Simulation summary

Formula; System; Theory; Remark; Result
m-HfO₂; N atom occupying an O lattice site (N_O), on the O site with 3 Hf neighbours at a mean 2.08 Å, net spin 1 μB at charge 0 and 0 μB at charge -1, in a metastable form at charge -1; r2SCAN; "one charge is never the lowest (negative U); such energies were too low in their lab check"; "vertical emission energy for recombination of a conduction band electron with the defect in charge state 0 2.07 eV; vertical defect-to-conduction-band transition energy, initial charge -1 4.19 eV"
4H-SiC; W interstitial (Wᵢ), net spin 0 μB at charge +4 and 1 μB at charge +3; DD-r²SCAN; "an unsure charge correction; such values missed their lab check"; "vertical emission energy for recombination of a conduction band electron with the defect in charge state +4 2.70 eV; Franck-Condon photoionization energy for hole release from charge +4 0.81 eV"